When Cu65C35 in amorphous form (quenched from the melt) is calculated with GGA-PBEsol (remark: some light atoms bonded to each other; not fully relaxed; a learned potential made the glass), the density d is 6.74 g/cc.

When Sc-doped wurtzite AlN with Sc on 27.1% of cation sites ((0001) film, -1% epitaxial strain, one Al35Sc13N48 SQS supercell) is calculated with r2SCAN+rVV10, the volumetric mass density is 3.402 g/cc, the effective polar phonon frequency perpendicular to c is 634 cm-1 and the effective frequency of polar phonons polarized along c is 537 cm-1.